Relaxed structures from a DFT study of interstitial Au in Ga7AlAs8 (F-43m)

They can include metastable forms and reference structures, such as a clean host or a free molecule. Learned potentials proposed many of the starting structures, and made any amorphous part.

A periodic cell (Al8As64AuGa56, charge +1), relaxed in r2SCAN:
129
Lattice="-11.3396 0 11.3396 0 11.3396 11.3396 -11.3396 11.3396 0" pbc="T T T"
As -1.438 1.402 1.407
As -4.259 4.25 1.409
As -7.089 7.08 1.412
As -9.937 9.903 1.405
Ga -0.023 2.814 2.834
Ga -8.527 11.32 2.832
As -4.295 1.367 4.206
As -1.427 4.236 4.247
As -7.063 4.276 4.245
As -9.97 7.048 4.206
As -4.184 7.151 4.193
As -12.773 9.906 4.248
As -7.1 9.915 4.244
As -9.935 12.745 4.243
Al -5.598 5.755 5.54
Ga -8.634 8.544 5.564
Al -11.357 11.334 5.65
Ga -14.147 14.049 5.567
Ga -8.47 2.865 5.686
Ga -5.686 11.337 5.67
Ga -8.518 14.161 5.661
Ga -11.345 16.993 5.67
As -4.101 4.239 6.999
As -7.108 7.245 6.99
As -7.091 1.38 7.093
As -9.957 4.247 7.089
As -12.769 7.076 7.088
As -1.401 7.093 7.084
As -15.602 9.91 7.089
As -9.952 9.929 7.077
As -4.245 9.938 7.08
As -12.757 12.737 7.084
As -7.1 12.751 7.083
As -9.929 15.578 7.082
Au -6.381 4.95 7.847
Ga -11.362 8.511 8.49
Ga -5.666 8.544 8.5
Ga -14.159 11.307 8.493
Ga -8.51 11.331 8.496
Ga -2.838 11.344 8.505
Ga -11.345 14.17 8.499
Ga -5.677 14.17 8.498
Ga -14.133 17.013 8.508
Ga -8.51 16.999 8.499
Ga -8.678 5.697 8.579
Ga -16.971 13.986 8.586
As -9.973 1.365 9.889
As -12.762 4.253 9.921
As -4.291 7.05 9.895
As -15.6 7.077 9.915
As -18.422 9.916 9.924
As -12.756 9.912 9.931
As -7.082 9.939 9.927
As -1.443 9.896 9.912
As -9.927 12.75 9.909
As -4.255 12.76 9.914
As -12.737 15.594 9.932
As -7.095 15.582 9.917
As -9.918 18.422 9.915
As -9.954 7.151 9.975
As -15.516 12.71 9.982
As -7.151 4.158 10.135
Al -11.359 5.665 11.344
Ga -14.186 8.493 11.336
Ga -2.867 8.474 11.317
Al -17.018 11.324 11.349
Ga -11.335 11.341 11.339
Ga -0.037 11.304 11.336
Al -5.668 11.352 11.336
Ga -8.512 14.168 11.334
Ga -2.843 14.173 11.331
Al -11.332 17.018 11.34
Ga -5.678 17.002 11.33
Ga -8.506 19.834 11.332
Ga -8.474 8.533 11.366
Ga -19.984 14.04 11.413
Ga -14.141 14.198 11.369
Ga -17.013 17.001 11.392
As -4.275 9.899 12.731
As -7.093 12.753 12.749
As -9.93 15.587 12.745
As -12.784 18.411 12.739
As -9.961 4.243 12.766
As -12.752 7.092 12.753
As -7.094 7.084 12.778
As -15.589 9.925 12.751
As -9.918 9.933 12.767
As -18.438 12.729 12.769
As -12.741 12.754 12.77
As -15.589 15.581 12.779
Ga -2.848 11.299 14.144
Ga -11.376 19.835 14.147
Ga -14.162 5.66 14.15
Ga -17.016 8.515 14.152
Ga -11.335 8.506 14.177
Ga -14.173 11.339 14.177
Ga -8.5 11.352 14.186
Ga -17.026 14.166 14.18
Ga -11.322 14.175 14.187
Ga -5.685 14.18 14.153
Ga -19.854 16.986 14.176
Ga -14.177 17.004 14.185
Ga -8.502 16.992 14.153
Ga -17.011 19.839 14.181
As -9.933 7.067 15.586
As -12.736 9.939 15.593
As -7.1 9.904 15.589
As -15.607 12.745 15.588
As -9.895 12.778 15.614
As -18.435 15.581 15.596
As -12.769 15.575 15.59
As -15.6 18.416 15.594
Ga -14.145 8.532 17.017
Al -11.326 11.358 17.01
Ga -14.191 14.165 17.008
Al -17.021 17.005 17.006
Ga -11.372 16.998 17.004
Ga -19.856 19.827 17.007
Ga -14.187 19.832 17.007
Ga -17.023 22.645 17.004
As -9.935 9.911 18.413
As -12.77 12.748 18.418
As -15.607 15.586 18.416
As -18.437 18.415 18.422
Ga -11.377 14.165 19.839
Ga -14.189 16.995 19.839
Ga -22.673 19.842 19.844
Ga -17.021 19.829 19.84
Ga -19.855 22.637 19.839

A periodic cell (Al8As64AuGa56, charge +1), relaxed in r2SCAN with forces of up to 0.10 eV/Å left:
129
Lattice="-11.3396 0 11.3396 0 11.3396 11.3396 -11.3396 11.3396 0" pbc="T T T"
Ga -8.488 8.519 0.05
As -1.407 1.436 1.431
As -4.232 4.259 1.429
As -7.074 7.09 1.44
As -9.919 9.932 1.438
Ga -5.666 2.847 2.838
Ga -14.161 11.342 2.836
As -4.23 1.438 4.247
As -9.921 7.084 4.248
As -12.755 9.911 4.249
As -9.927 12.747 4.249
As -7.094 4.253 4.251
As -1.387 4.28 4.272
As -4.259 7.082 4.25
As -7.084 9.924 4.259
Ga -2.817 2.855 5.672
Al -5.681 5.674 5.663
Ga -8.506 8.504 5.67
Ga -2.859 8.508 5.659
Al -11.343 11.333 5.662
Ga -16.972 11.379 5.689
Ga -8.502 14.145 5.659
As -7.074 1.442 7.084
As -9.923 4.258 7.081
As -4.263 4.256 7.07
As -12.75 7.084 7.083
As -7.088 7.087 7.083
As -1.446 7.095 7.088
As -15.565 9.936 7.081
As -9.926 9.925 7.077
As -4.254 9.924 7.088
As -12.758 12.749 7.075
As -7.084 12.755 7.091
As -9.917 15.558 7.084
Ga -8.493 0.047 8.505
Ga -11.337 2.84 8.495
Ga -5.662 2.85 8.505
Ga -8.503 5.674 8.5
Ga -2.86 5.662 8.494
Ga -16.951 8.521 8.511
Ga -11.332 8.505 8.499
Ga -5.677 8.506 8.501
Ga -14.16 11.345 8.505
Ga -8.503 11.328 8.499
Ga -11.347 14.146 8.497
Ga -0.169 8.562 8.566
Ga -8.447 16.819 8.572
As -9.914 1.443 9.927
As -12.751 4.256 9.91
As -7.082 4.263 9.921
As -15.563 7.093 9.929
As -9.917 7.09 9.916
As -4.252 7.091 9.914
As -18.445 9.902 9.895
As -12.744 9.925 9.919
As -7.08 9.927 9.921
As -15.605 12.743 9.907
As -9.914 12.755 9.915
As -4.24 12.763 9.93
As -12.791 15.557 9.891
As -1.453 9.992 9.984
As -7.009 15.549 9.99
As -9.967 18.376 10.108
Ga -14.159 2.847 11.339
Ga -8.496 2.85 11.343
Al -11.338 5.678 11.324
Ga -5.667 5.676 11.336
Ga -14.159 8.516 11.345
Ga -8.5 8.508 11.328
Al -17.028 11.328 11.312
Ga -11.335 11.342 11.335
Al -5.668 11.346 11.332
Ga -14.198 14.151 11.33
Ga -16.971 5.704 11.37
Ga -22.647 11.377 11.368
Ga -8.513 14.159 11.355
Al -11.443 16.915 11.376
Ga -14.19 19.837 11.352
As -9.929 4.261 12.741
As -12.752 7.084 12.748
As -15.612 9.922 12.732
As -9.916 9.925 12.749
As -4.246 9.938 12.748
As -18.432 12.739 12.737
As -12.763 12.749 12.746
As -15.6 15.584 12.746
As -7.085 7.093 12.751
As -7.073 12.764 12.755
As -9.932 15.586 12.753
As -12.771 18.42 12.761
Ga -8.502 5.666 14.146
Ga -11.343 8.509 14.149
Ga -14.198 11.335 14.148
Ga -8.51 11.362 14.149
Ga -17.014 14.151 14.149
Ga -16.983 19.841 14.148
Ga -14.156 5.681 14.187
Ga -17 8.514 14.184
Ga -19.837 11.346 14.183
Ga -22.663 14.194 14.185
Ga -11.348 14.171 14.164
Ga -14.181 16.999 14.166
Ga -8.511 17.005 14.173
Ga -11.341 19.835 14.173
As -7.013 9.998 15.538
As -9.908 7.101 15.56
As -12.789 9.902 15.557
As -15.597 12.751 15.582
As -9.925 12.765 15.576
As -18.451 15.557 15.556
As -12.758 15.59 15.583
As -15.584 18.422 15.576
Ga -8.431 8.576 16.835
Al -11.435 11.387 16.909
Al -16.972 16.918 16.908
Ga -17.008 11.342 17.009
Ga -14.177 14.174 16.994
Ga -8.511 14.18 17.005
Ga -22.647 17.043 17.032
Ga -11.341 17.008 17.001
Ga -14.167 19.835 17.004
As -9.964 10.093 18.359
As -12.766 12.766 18.418
As -15.588 15.588 18.412
As -18.246 18.395 18.366
Au -20.539 19.121 19.158
Ga -14.188 11.359 19.832
Ga -16.982 14.157 19.831
Ga -14.168 17.008 19.833

A periodic cell (Al8As64AuGa56, charge -1), relaxed in r2SCAN with forces of up to 0.11 eV/Å left:
129
Lattice="-11.3396 0 11.3396 0 11.3396 11.3396 -11.3396 11.3396 0" pbc="T T T"
Ga -5.668 5.664 0.005
Ga -8.502 8.503 0.004
As -1.425 1.406 1.419
As -4.248 4.247 1.419
As -7.084 7.083 1.422
As -9.927 9.919 1.416
Ga -5.667 2.83 2.839
Ga -8.492 5.662 2.849
Ga -2.836 5.671 2.842
Ga -5.659 8.5 2.84
Ga -8.507 11.331 2.84
Ga -11.342 14.168 2.834
Ga -11.326 8.494 2.851
As -7.089 9.917 4.248
As -4.249 1.408 4.257
As -1.418 4.245 4.257
As -7.057 4.253 4.258
As -9.917 7.083 4.258
As -4.232 7.096 4.258
As -12.753 9.916 4.259
As -9.926 12.749 4.256
Ga -8.49 2.848 5.67
Al -5.651 5.675 5.67
Ga -0.007 5.672 5.68
Ga -14.174 8.5 5.673
Ga -8.513 8.51 5.674
Ga -17.012 11.338 5.674
Al -11.342 11.336 5.676
Ga -14.178 14.171 5.678
Ga -8.504 14.161 5.679
As -4.064 10.128 6.862
As -7.107 7.067 7.006
As -7.088 1.41 7.088
As -9.933 4.245 7.077
As -4.252 4.245 7.098
As -12.762 7.081 7.092
As -1.416 7.092 7.073
As -15.592 9.92 7.091
As -9.935 9.919 7.095
As -7.093 12.744 7.095
As -12.756 12.751 7.09
As -9.922 15.585 7.088
Au -4.952 8.319 8.156
Ga -11.327 2.851 8.504
Ga -8.521 5.655 8.493
Ga -17.01 8.502 8.51
Ga -11.351 8.498 8.518
Ga -14.171 11.337 8.51
Ga -8.507 11.318 8.525
Ga -17.006 14.148 8.514
Ga -11.318 14.149 8.512
Ga -5.665 14.164 8.505
Ga -14.099 16.949 8.498
Ga -8.504 17.003 8.507
Ga -11.339 19.838 8.501
Ga -6.777 7.455 9.607
As -9.938 1.4 9.922
As -12.757 4.245 9.932
As -7.117 4.181 9.922
As -15.592 7.083 9.927
As -9.956 7.09 9.947
As -18.421 9.921 9.93
As -12.763 9.923 9.932
As -1.423 9.922 9.906
As -15.584 12.747 9.932
As -9.917 12.749 9.929
As -4.252 12.739 9.917
As -12.705 15.555 9.935
As -7.084 15.585 9.925
As -9.919 18.424 9.924
As -4.065 6.952 10.03
As -7.121 9.964 9.966
Ga -5.751 5.677 11.343
Ga -14.177 8.502 11.349
Al -17.01 11.343 11.347
Al -5.677 11.328 11.341
Ga -0.016 11.326 11.332
Ga -11.358 11.361 11.345
Ga -14.182 14.19 11.342
Ga -8.498 14.166 11.349
Ga -2.843 14.161 11.334
Al -11.328 17.011 11.349
Al -11.357 5.667 11.35
Ga -8.565 8.569 11.407
Ga -19.861 14.131 11.352
Ga -14.132 19.849 11.372
As -15.616 15.609 12.744
As -9.927 4.247 12.76
As -12.76 7.083 12.764
As -7.141 7.093 12.829
As -15.594 9.925 12.758
As -4.263 9.905 12.76
As -9.966 9.967 12.802
As -18.425 12.747 12.772
As -12.766 12.779 12.759
As -7.07 12.757 12.764
As -9.909 15.596 12.759
As -12.729 18.422 12.783
Ga -11.333 8.504 14.17
Ga -14.171 11.347 14.17
Ga -8.498 11.36 14.187
Ga -16.999 14.193 14.16
Ga -11.331 14.185 14.175
Ga -19.864 16.992 14.224
Ga -14.181 17.009 14.165
Ga -17.018 19.834 14.199
Ga -14.181 22.661 14.175
As -12.695 9.952 15.547
As -9.936 7.085 15.61
As -7.091 9.925 15.604
As -15.591 12.792 15.562
As -9.907 12.778 15.597
As -18.422 15.577 15.61
As -12.758 15.602 15.584
As -15.589 18.418 15.601
Ga -14.102 8.546 16.937
Ga -17.025 11.388 16.953
Al -11.321 11.362 17.006
Ga -14.169 14.185 17.006
Al -17.011 17.007 17.014
Ga -11.343 17.012 17.006
Ga -19.848 19.843 17.019
As -9.926 9.926 18.425
As -12.715 12.802 18.419
As -15.595 15.591 18.427
As -18.426 18.423 18.431
Ga -14.129 11.387 19.815
Ga -19.845 22.67 19.849
Ga -14.175 16.999 19.851

A periodic cell (Al4As32AuGa28, charge -1), relaxed in r2SCAN with forces of up to 0.15 eV/Å left:
65
Lattice="0 11.3396 0 -11.3396 0 0 0 0 11.3396" pbc="T T T"
Ga -0.956 10.357 0.985
As -7.054 1.432 1.403
As -9.871 4.244 1.388
As -4.273 4.339 1.406
As -7.076 7.101 1.404
As -1.373 7.09 1.387
As -9.842 9.887 1.448
As -4.272 9.875 1.369
As -1.634 1.703 1.641
Ga -8.469 0 2.825
Ga -5.608 2.827 2.82
Ga -8.441 5.634 2.808
Ga -2.796 5.709 2.82
Ga -5.666 8.507 2.826
Ga -2.794 11.206 2.807
Ga -11.293 2.932 2.9
Ga -11.226 8.442 2.866
As -9.905 1.413 4.249
As -4.196 1.385 4.219
As -7.034 4.229 4.238
As -4.234 7.101 4.248
As -7.041 9.951 4.25
As -1.382 4.332 4.288
As -9.838 7.023 4.26
As -1.352 9.878 4.287
Ga -2.8 2.83 5.629
Ga -8.448 8.492 5.633
Ga -5.625 0.029 5.652
Ga -8.48 2.838 5.652
Ga -11.313 5.722 5.683
Al -5.635 5.661 5.652
Ga -2.809 8.507 5.677
Al -11.311 11.337 5.683
As -9.882 4.308 7.032
As -7.035 1.427 7.053
As -1.388 1.428 7.073
As -4.218 4.235 7.054
As -7.041 7.089 7.063
As -1.388 7.103 7.087
As -9.878 9.892 7.055
As -4.224 9.947 7.063
Ga -11.267 2.871 8.425
Ga -8.393 11.263 8.412
Ga -2.807 0 8.495
Ga -5.631 2.838 8.495
Ga -2.789 5.642 8.46
Ga -8.466 5.683 8.485
Ga -11.315 8.505 8.501
Ga -5.613 8.494 8.471
As -9.638 1.572 9.652
As -4.233 1.415 9.924
As -1.374 4.245 9.886
As -7.016 4.302 9.899
As -4.245 7.022 9.859
As -9.897 7.078 9.913
As -7.037 9.891 9.898
As -1.423 9.891 9.863
Ga -2.848 8.447 11.24
Au 0 1.125 11.275
Ga -8.414 2.868 11.282
Ga -2.892 2.941 11.309
Al -11.313 5.652 11.327
Ga -5.671 5.719 11.33
Ga -8.487 8.505 11.332
Al -5.665 11.337 11.329

A periodic cell (Al8As64AuGa56, charge -1), relaxed in r2SCAN:
129
Lattice="-11.3396 0 11.3396 0 11.3396 11.3396 -11.3396 11.3396 0" pbc="T T T"
Ga -5.702 5.701 0.003
As -4.306 4.311 1.423
As -7.099 7.099 1.421
As -9.878 9.89 1.427
As -1.622 1.678 1.618
Ga -5.651 2.817 2.846
Ga -2.845 5.688 2.844
Ga -8.523 11.342 2.824
Ga -11.286 8.463 2.87
As -4.219 1.363 4.218
As -7.062 4.245 4.25
As -1.424 4.307 4.3
As -9.89 7.05 4.273
As -4.258 7.111 4.257
As -12.736 9.865 4.323
As -7.091 9.942 4.253
As -9.942 12.76 4.251
Ga -5.648 0.015 5.646
Ga -2.846 2.816 5.65
Ga -8.495 2.841 5.659
Al -5.667 5.682 5.664
Ga -0.006 5.698 5.698
Ga -14.184 8.487 5.708
Ga -8.497 8.512 5.666
Al -11.35 11.343 5.684
Ga -5.672 11.343 5.672
Ga -8.51 14.169 5.662
As -9.908 4.301 7.036
As -7.055 1.414 7.052
As -4.252 4.245 7.058
As -12.756 7.072 7.097
As -7.079 7.102 7.077
As -1.423 7.095 7.096
As -15.605 9.92 7.093
As -9.921 9.924 7.083
As -4.254 9.942 7.091
As -12.763 12.76 7.091
As -7.091 12.76 7.091
As -9.925 15.589 7.087
Ga -11.305 2.887 8.441
Ga -5.659 2.839 8.492
Ga -14.17 5.659 8.51
Ga -8.494 5.686 8.491
Ga -11.337 8.505 8.501
Ga -5.667 8.511 8.496
Ga -14.177 11.336 8.504
Ga -8.505 11.333 8.504
Ga -2.825 11.341 8.524
Ga -11.345 14.175 8.506
Ga -5.662 14.17 8.509
Ga -14.177 16.986 8.487
Ga -8.508 17.003 8.506
Ga -11.34 19.838 8.503
As -9.671 1.6 9.67
As -12.739 4.263 9.908
As -7.038 4.299 9.903
As -4.276 7.047 9.888
As -15.592 7.083 9.921
As -9.919 7.09 9.918
As -18.412 9.908 9.927
As -12.756 9.921 9.922
As -7.085 9.922 9.92
As -1.427 9.885 9.877
As -15.592 12.756 9.92
As -9.922 12.756 9.921
As -4.254 12.76 9.942
As -12.755 15.591 9.925
As -7.088 15.589 9.923
As -9.925 18.416 9.923
Au -11.321 1.028 11.29
Ga -14.236 2.933 11.325
Ga -8.439 2.887 11.303
Al -11.34 5.68 11.337
Ga -5.657 5.679 11.336
Ga -14.179 8.506 11.34
Ga -8.503 8.504 11.337
Ga -2.871 8.46 11.284
Al -17.014 11.348 11.336
Ga -11.34 11.34 11.339
Al -5.686 11.342 11.348
Ga -14.175 14.174 11.337
Ga -8.506 14.175 11.345
Al -11.349 17.012 11.346
Ga -8.507 19.84 11.338
Ga -12.335 21.669 12.338
As -9.911 4.261 12.733
As -4.321 9.863 12.733
As -18.434 12.761 12.746
As -12.76 7.091 12.758
As -7.1 7.07 12.754
As -15.597 9.929 12.75
As -9.924 9.921 12.756
As -12.758 12.754 12.757
As -7.092 12.76 12.763
As -15.597 15.585 12.758
As -9.926 15.593 12.752
As -12.767 18.409 12.765
Ga -14.137 22.52 14.135
Ga -11.325 2.931 14.231
Ga -8.514 5.657 14.165
Ga -17.018 8.52 14.175
Ga -11.341 8.505 14.178
Ga -5.71 8.485 14.179
Ga -14.177 11.336 14.175
Ga -8.505 11.336 14.176
Ga -17.019 14.167 14.17
Ga -11.337 14.174 14.173
Ga -14.178 16.997 14.176
Ga -8.488 16.988 14.175
As -9.923 7.081 15.589
As -12.753 9.927 15.595
As -7.094 9.919 15.602
As -15.593 12.758 15.592
As -9.921 12.756 15.591
As -18.427 15.591 15.592
As -12.758 15.585 15.595
As -15.596 18.423 15.594
Ga -14.177 8.519 17.018
Al -11.34 11.348 17.011
Ga -14.172 14.168 17.018
Al -17.01 17.008 17.005
Ga -11.338 17.021 16.993
Ga -19.846 19.835 17.008
As -9.93 9.907 18.407
As -12.748 12.762 18.434
As -15.595 15.592 18.424
As -18.428 18.416 18.425
Ga -17.012 19.836 19.844
Ga -19.775 22.625 19.77

A periodic cell (Al4As32AuGa28, charge +1), relaxed in HSE06:
65
Lattice="0 11.3396 0 -11.3396 0 0 0 0 11.3396" pbc="T T T"
Ga -8.469 8.462 0.007
As -4.067 4.248 1.19
As -7.163 1.365 1.337
As -1.351 1.354 1.442
As -9.913 4.258 1.415
As -7.052 7.043 1.43
As -1.372 7.153 1.357
As -9.89 9.901 1.398
As -4.245 9.92 1.402
Ga -5.508 2.548 2.561
Ga -11.306 2.83 2.83
Ga -8.551 5.704 2.848
Ga -2.693 5.725 2.784
Ga -11.324 8.533 2.827
Ga -5.657 8.511 2.82
Ga -8.509 11.307 2.846
Ga -2.806 11.286 2.828
Au -5.127 4.798 3.444
As -9.933 1.375 4.247
As -4.217 1.358 4.233
As -1.391 4.25 4.234
As -9.953 7.117 4.249
As -7.078 9.909 4.243
As -4.235 7.147 4.287
As -1.4 9.908 4.255
As -7.319 4.383 4.489
Ga -2.852 2.863 5.635
Ga -8.521 2.682 5.735
Ga -11.309 5.649 5.661
Ga -8.53 8.53 5.661
Ga -2.74 8.495 5.731
Ga -5.651 11.299 5.652
Al -0.017 11.336 5.679
Al -5.758 5.776 5.816
As -7.032 1.36 7.115
As -1.427 1.444 7.056
As -9.894 4.227 7.068
As -4.273 4.274 7.067
As -1.368 7.043 7.116
As -9.93 9.937 7.089
As -4.226 9.904 7.074
As -7.136 7.198 7.167
Ga -11.334 2.842 8.473
Ga -5.635 2.832 8.499
Ga -8.51 5.668 8.496
Ga -2.839 5.651 8.497
Ga -11.306 8.494 8.516
Ga -5.654 8.553 8.532
Ga -8.501 11.325 8.516
Ga -2.812 11.336 8.469
As -9.922 1.424 9.899
As -4.243 1.376 9.903
As -7.072 4.252 9.888
As -1.39 4.253 9.898
As -9.909 7.067 9.937
As -4.239 7.096 9.896
As -7.089 9.924 9.944
As -1.398 9.925 9.898
Ga -2.675 2.679 11.241
Ga -8.522 2.873 11.291
Al -11.329 5.655 11.336
Ga -5.653 5.666 11.283
Ga -2.838 8.528 11.299
Ga -11.295 11.31 11.318
Al -5.662 11.317 11.325

A periodic cell (Al4As32AuGa28, net moment 1 μB), relaxed in HSE06:
65
Lattice="0 11.3396 0 -11.3396 0 0 0 0 11.3396" pbc="T T T"
As -4.176 4.284 1.349
As -7.065 1.433 1.391
As -1.383 1.435 1.401
As -9.926 4.265 1.372
As -7.055 7.146 1.352
As -1.393 7.12 1.389
As -9.88 9.933 1.385
As -4.238 9.942 1.388
Ga -5.592 2.867 2.724
Ga -8.578 5.794 2.704
Ga -2.83 0.029 2.802
Ga -11.335 2.868 2.815
Ga -2.81 5.705 2.809
Ga -11.327 8.541 2.805
Ga -5.633 8.516 2.819
Ga -8.453 11.332 2.809
As -6.807 4.638 3.836
As -10.003 1.321 4.153
As -4.241 1.452 4.22
As -1.418 4.263 4.231
As -9.932 7.115 4.238
As -4.191 7.132 4.241
As -7.055 9.924 4.247
As -1.439 9.923 4.204
Au -7.257 3.114 5.605
Al -5.616 5.724 5.625
Ga -0.001 5.672 5.638
Ga -2.78 8.507 5.639
Ga -5.576 11.293 5.639
Al -0.045 11.304 5.62
Ga -2.821 2.842 5.661
Ga -8.484 8.505 5.651
Ga -9.356 2.055 6.394
As -9.928 9.921 7.042
As -1.391 1.434 7.072
As -9.987 4.305 7.147
As -4.234 4.279 7.06
As -7.065 7.087 7.057
As -1.379 7.106 7.063
As -4.181 9.901 7.07
As -6.885 1.287 7.228
Ga -8.57 0.009 8.497
Ga -2.8 0.01 8.489
Ga -0.074 2.912 8.55
Ga -8.465 5.674 8.494
Ga -2.828 5.712 8.468
Ga -11.303 8.501 8.493
Ga -5.659 8.524 8.47
Ga -5.557 2.855 8.568
As -9.946 1.464 9.908
As -7.055 4.254 9.912
As -1.455 4.321 9.938
As -9.882 7.096 9.907
As -4.24 7.119 9.892
As -1.378 9.934 9.901
As -7.076 9.957 9.872
As -4.182 1.41 9.957
Ga -11.312 0.01 11.333
Al -5.663 0.005 11.315
Ga -8.488 2.845 11.319
Ga -2.779 2.85 11.331
Al -11.33 5.702 11.315
Ga -5.64 5.689 11.312
Ga -8.465 8.541 11.285
Ga -2.817 8.529 11.312

A periodic cell (Al4As32AuGa28, charge -1), relaxed in HSE06:
65
Lattice="0 11.3396 0 -11.3396 0 0 0 0 11.3396" pbc="T T T"
As -7.054 7.143 1.35
As -7.051 1.433 1.39
As -1.39 1.447 1.384
As -9.926 4.274 1.37
As -4.184 4.284 1.353
As -1.396 7.128 1.397
As -9.874 9.934 1.371
As -4.229 9.945 1.396
Ga -5.609 2.879 2.747
Ga -8.557 5.778 2.708
Ga -8.479 0.009 2.8
Ga -2.813 0.035 2.802
Ga -11.32 2.845 2.81
Ga -2.809 5.7 2.813
Ga -5.639 8.518 2.819
Ga -11.32 8.554 2.803
As -6.858 4.584 3.904
As -9.917 1.405 4.151
As -4.242 1.447 4.209
As -1.404 4.262 4.23
As -9.927 7.112 4.221
As -4.196 7.131 4.241
As -7.063 9.931 4.238
As -1.4 9.957 4.215
Al -11.31 0.027 5.618
Au -7.522 2.995 5.559
Al -5.625 5.71 5.625
Ga -8.476 8.485 5.646
Ga -2.767 8.521 5.621
Ga -5.577 11.3 5.638
Ga -2.831 2.845 5.651
Ga -11.325 5.676 5.652
Ga -9.513 1.837 6.656
As -9.916 9.888 7.039
As -1.397 1.455 7.063
As -9.922 4.317 7.093
As -4.235 4.282 7.056
As -7.05 7.089 7.062
As -1.389 7.107 7.051
As -4.171 9.903 7.054
As -6.869 1.289 7.216
Ga -8.554 0.001 8.489
Ga -2.798 0.028 8.472
Ga -5.565 2.854 8.547
Ga -0.038 2.947 8.524
Ga -8.486 5.689 8.488
Ga -2.832 5.716 8.462
Ga -11.303 8.493 8.48
Ga -5.642 8.531 8.469
As -4.179 1.425 9.946
As -9.934 1.465 9.918
As -7.065 4.256 9.901
As -1.443 4.339 9.93
As -9.881 7.107 9.914
As -4.236 7.121 9.897
As -1.375 9.944 9.886
As -7.051 9.956 9.881
Ga -11.31 0.02 11.329
Al -5.643 0.013 11.316
Ga -8.484 2.844 11.33
Ga -2.78 2.865 11.32
Al -11.327 5.716 11.32
Ga -5.645 5.684 11.306
Ga -8.455 8.544 11.283
Ga -2.809 8.539 11.308

A periodic cell (Al4As32AuGa28, charge +1), relaxed in DD-RSH-CAM:
65
Lattice="0 11.3396 0 -11.3396 0 0 0 0 11.3396" pbc="T T T"
Ga -8.466 8.457 0.009
As -4.059 4.245 1.191
As -7.168 1.362 1.331
As -1.364 7.157 1.348
As -1.35 1.352 1.445
As -9.914 4.261 1.413
As -7.048 7.039 1.433
As -9.887 9.899 1.396
As -4.248 9.922 1.4
Ga -5.514 2.552 2.557
Ga -11.308 2.832 2.831
Ga -2.691 5.734 2.779
Ga -11.323 8.535 2.827
Ga -5.653 8.508 2.823
Ga -8.51 11.305 2.847
Ga -2.809 11.289 2.83
Ga -8.547 5.698 2.851
Au -5.127 4.804 3.443
As -9.94 1.371 4.248
As -4.223 1.364 4.233
As -1.395 4.254 4.231
As -9.953 7.115 4.247
As -7.077 9.906 4.242
As -4.231 7.146 4.297
As -1.397 9.913 4.257
As -7.315 4.369 4.492
Ga -2.853 2.865 5.633
Ga -8.524 2.673 5.739
Ga -11.309 5.647 5.66
Ga -8.532 8.53 5.659
Ga -2.735 8.496 5.734
Ga -5.651 11.298 5.652
Al -0.02 11.337 5.681
Al -5.764 5.779 5.817
As -7.028 1.357 7.118
As -1.427 1.446 7.053
As -9.892 4.226 7.066
As -4.278 4.279 7.059
As -1.366 7.04 7.118
As -9.933 9.94 7.087
As -4.224 9.904 7.073
As -7.136 7.201 7.169
Ga -11.334 2.843 8.472
Ga -5.633 2.834 8.499
Ga -2.841 5.65 8.496
Ga -8.511 5.667 8.496
Ga -11.306 8.494 8.517
Ga -5.652 8.556 8.535
Ga -8.502 11.325 8.517
Ga -2.812 11.337 8.469
As -9.924 1.424 9.898
As -4.247 1.373 9.906
As -7.071 4.253 9.888
As -1.388 4.256 9.898
As -9.912 7.064 9.94
As -4.24 7.095 9.896
As -7.088 9.927 9.947
As -1.398 9.927 9.897
Ga -2.672 2.676 11.24
Ga -8.524 2.875 11.287
Al -11.329 5.653 11.336
Ga -5.649 5.663 11.286
Ga -2.84 8.529 11.296
Ga -11.294 11.31 11.319
Al -5.664 11.317 11.326

A periodic cell (Al4As32AuGa28, net moment 1 μB), relaxed in DD-RSH-CAM:
65
Lattice="0 11.3396 0 -11.3396 0 0 0 0 11.3396" pbc="T T T"
As -4.175 4.283 1.348
As -7.061 1.433 1.389
As -1.38 1.435 1.403
As -9.929 4.267 1.368
As -7.055 7.146 1.352
As -1.391 7.119 1.387
As -9.878 9.934 1.386
As -4.241 9.943 1.386
Ga -5.593 2.869 2.726
Ga -8.584 5.797 2.702
Ga -2.833 0.032 2.801
Ga -11.333 2.869 2.818
Ga -2.811 5.704 2.809
Ga -11.326 8.542 2.805
Ga -5.635 8.516 2.82
Ga -8.451 11.333 2.81
As -6.807 4.647 3.835
As -9.999 1.322 4.158
As -4.245 1.452 4.221
As -1.419 4.262 4.232
As -9.934 7.117 4.239
As -4.191 7.133 4.243
As -7.056 9.924 4.248
As -1.439 9.927 4.203
Au -7.254 3.114 5.605
Ga -11.338 5.67 5.637
Al -5.614 5.728 5.622
Ga -2.777 8.509 5.642
Ga -5.579 11.294 5.641
Al -0.045 11.303 5.617
Ga -2.823 2.84 5.661
Ga -8.484 8.503 5.651
Ga -9.354 2.044 6.405
As -9.931 9.922 7.037
As -1.385 1.434 7.067
As -9.979 4.303 7.14
As -4.239 4.282 7.056
As -7.061 7.084 7.054
As -1.375 7.104 7.063
As -4.181 9.902 7.071
As -6.893 1.279 7.234
Ga -8.575 0.002 8.504
Ga -2.798 0.011 8.488
Ga -0.072 2.915 8.549
Ga -8.463 5.673 8.493
Ga -2.831 5.715 8.466
Ga -11.303 8.501 8.494
Ga -5.659 8.524 8.47
Ga -5.56 2.854 8.567
As -9.948 1.466 9.906
As -7.056 4.253 9.912
As -1.455 4.327 9.938
As -9.884 7.09 9.91
As -4.243 7.119 9.893
As -1.378 9.935 9.902
As -7.071 9.958 9.875
As -4.185 1.406 9.959
Ga -11.31 0.01 11.333
Al -5.663 0.004 11.317
Ga -8.488 2.843 11.319
Ga -2.777 2.848 11.331
Al -11.332 5.702 11.315
Ga -5.642 5.688 11.313
Ga -8.465 8.542 11.284
Ga -2.817 8.528 11.311
